PBE0-D3(BJ)//ωB97X-D3(BJ) gives the gas-phase ion-pair formation e⁻ + TiF(OH)3 → Ti(OH)3⁺ + F⁻ + e⁻ (remark: not checked against measurements) an Eth (thermochemical, 0 K) of 9.80 eV.

ωB97M-V//ωB97X-D3(BJ) gives the gas-phase reaction e + AsH(SiH3) → As(SiH3)⁺ + H + 2e with rearrangement of the fragment ion (remark: not checked against measurements) an Eth (thermochemical, 0 K) of 11.14 eV.

PBE0-D3(BJ)//ωB97X-D3(BJ) gives the gas-phase dissociative ionization e⁻ + HfCl4(PMe3) → HfCl3(PMe3)⁺ + Cl + 2 e⁻ (remark: not checked against measurements) an Eth (thermochemical, 0 K) of 10.50 eV.

B2GP-PLYP-D3(BJ)//ωB97X-D3(BJ) predicts that dissociative ionization of gaseous BH(OH) by electron impact to give BH + OH⁺ + 2 e⁻ (remark: not checked against measurements) has an Eth (thermochemical, 0 K) of 18.60 eV.